## RhSn2 (Cmce), (010) in-plane biaxial strain of -1%
r²SCAN results
density of electronic states g(E) within roughly 0.4 eV on either side of the Fermi level: 0.348 states/eV per atom
E_strained − E_unstrained: 2.828 meV per atom
average in-plane stress (σ_xx + σ_yy)/2 (tensile > 0): -2.179 GPa

## Cd4Ag4Bi3Sb (I4mm), using the Mg4Ag4Bi3Sb cell parameters
r²SCAN results
density of electronic states g(E) within roughly 0.4 eV on either side of the Fermi level: 0.309 states/eV per atom
arithmetic mean of the Voigt and Reuss shear moduli: 10.59 GPa
Young's modulus (Voigt–Reuss–Hill average): 30.27 GPa
elastic stiffness c11: 81.06 GPa
elastic stiffness c12: 60.80 GPa
elastic stiffness c13: 67.80 GPa

## Nb4CoPtAl6 (P-3m1), (0001) in-plane biaxial strain of -1.6%
r²SCAN results
density of electronic states g(E) within roughly 0.4 eV on either side of the Fermi level: 0.546 states/eV per atom
E_strained − E_unstrained: 8.402 meV per atom
average in-plane stress (σ_xx + σ_yy)/2 (tensile > 0): -5.597 GPa

## TaMoCN (P3m1), +1% biaxial strain in the (0001) plane
PBEsol results
density of electronic states g(E) within roughly 0.4 eV on either side of the Fermi level: 0.419 states/eV per atom
E_strained − E_unstrained: 4.595 meV per atom
average in-plane stress (σ_xx + σ_yy)/2 (tensile > 0): 6.993 GPa

## Zr2WTi2C5 (R-3m), pressurized to 8 GPa
PBEsol results
density of electronic states g(E) within roughly 0.4 eV on either side of the Fermi level: 0.254 states/eV per atom

## Mo3GaC2 (P63/mmc)
PBEsol results
density of electronic states g(E) within roughly 0.4 eV on either side of the Fermi level: 0.658 states/eV per atom
arithmetic mean of the Voigt and Reuss shear moduli: 115.2 GPa
Young's modulus (Voigt–Reuss–Hill average): 297.6 GPa
elastic stiffness c11: 390.5 GPa
elastic stiffness c12: 170.9 GPa
elastic stiffness c13: 166.8 GPa

## NbMnSe5 (P21/m)
PBEsol results
remark: not the ground state
density of electronic states g(E) within roughly 0.4 eV on either side of the Fermi level: 0.340 states/eV per atom
spin polarization near the Fermi level: 50.55 %
largest on-site spin moment: 3.795 Bohr magnetons

## Ti3SnSe3Te5 (P3m1), on the lattice of Ti3VSe3Te5
r2SCAN+rVV10 results
density of electronic states g(E) within roughly 0.4 eV on either side of the Fermi level: 0.499 states/eV per atom

## Pd4Ni4Si3Ge (I4mm)
HSE06 results
density of electronic states g(E) within roughly 0.4 eV on either side of the Fermi level: 0.120 states/eV per atom

## Ta7Au6 (R-3m)
PBEsol results
density of electronic states g(E) within roughly 0.4 eV on either side of the Fermi level: 0.806 states/eV per atom

## Cu2Ni2Al5Si3 (Fmm2)
PBEsol results
remark: doubtful
density of electronic states g(E) within roughly 0.4 eV on either side of the Fermi level: 0.282 states/eV per atom

## Pt3MoSe6Te2 (Pmm2), on the lattice of W3MoSe6Te2
LDA results
density of electronic states g(E) within roughly 0.4 eV on either side of the Fermi level: 0.562 states/eV per atom

## Mn3CuPtNi7 (Pmmm)
BEEF-vdW results
density of electronic states g(E) within roughly 0.4 eV on either side of the Fermi level: 0.975 states/eV per atom
spin polarization near the Fermi level: -9.27 %
largest on-site spin moment: 3.534 Bohr magnetons

## CsPdAu3C6N6 (P312)
r²SCAN results
remark: doubtful: the average over energy may be far from the value at the Fermi level itself, and can even change the other way
density of electronic states g(E) within roughly 0.4 eV on either side of the Fermi level: 0.329 states/eV per atom

## LiZrNiIn (P-43m)
PBEsol results
density of electronic states g(E) within roughly 0.4 eV on either side of the Fermi level: 0.522 states/eV per atom
arithmetic mean of the Voigt and Reuss shear moduli: 46.04 GPa
Young's modulus (Voigt–Reuss–Hill average): 118.3 GPa
highest zone-center phonon frequency of the computed cell: 411.7 cm^-1
ΔE relative to the F-43m configuration: 186.1 meV per atom
Poisson's ratio (Hill): 0.285

## Ag9InSn2 (P-6m2), (0001) in-plane biaxial strain of -1.5%
rev-vdW-DF2 results
density of electronic states g(E) within roughly 0.4 eV on either side of the Fermi level: 0.317 states/eV per atom

## Ta6WMo5 (Immm)
HSEsol results
density of electronic states g(E) within roughly 0.4 eV on either side of the Fermi level: 0.617 states/eV per atom

## GaAl2N2As (P3m1), -0.75% biaxial strain in the (10-10) plane
HSE06 results
density of electronic states g(E) within roughly 0.4 eV on either side of the Fermi level: 0.075 states/eV per atom

## TiMo2SnS8 (P2/m), pressurized to 4 GPa
GFN1-xTB (tight binding) results
density of electronic states g(E) within roughly 0.4 eV on either side of the Fermi level: 0.563 states/eV per atom

## LaOsAl4 (Pmma)
vdW-DF-cx results
density of electronic states g(E) within roughly 0.4 eV on either side of the Fermi level: 0.415 states/eV per atom

## HfZr2S2Te3Se (P1)
r²SCAN results
density of electronic states g(E) within roughly 0.4 eV on either side of the Fermi level: 0.171 states/eV per atom

## BaPb3 (R-3m), +1.6% biaxial strain in the (0001) plane, other dimensions held
r²SCAN results
density of electronic states g(E) within roughly 0.4 eV on either side of the Fermi level: 0.484 states/eV per atom
E_strained − E_unstrained: 3.349 meV per atom
average in-plane stress (σ_xx + σ_yy)/2 (tensile > 0): 1.092 GPa

## Mo3ReS6Te2 (Imm2), (010) in-plane biaxial strain of +1.5%
r2SCAN+D3(BJ) results
density of electronic states g(E) within roughly 0.4 eV on either side of the Fermi level: 0.326 states/eV per atom
E_strained − E_unstrained: 5.280 meV per atom
average in-plane stress (σ_xx + σ_yy)/2 (tensile > 0): 2.867 GPa

## Mg3PdAu5Zn3 (Imm2), uniaxial strain ε = +1.5% along [100]
v2-sregTM results
density of electronic states g(E) within roughly 0.4 eV on either side of the Fermi level: 0.266 states/eV per atom